First-principles data

[DFT (PBEsol)] orthorhombic Rb3ReO4 (Imm2, orthorhombic), +1.2% uniaxial strain along [001]: volume per atom = 21.9 Å³/atom